WS2, doped with 10^20.43 cm⁻³ Nb, grown at 1100 °C with anion share 0.85 by HSE06 defect energies with mass action (remark: an upper limit) => log10(compensating charge concentration [cm^-3]) 12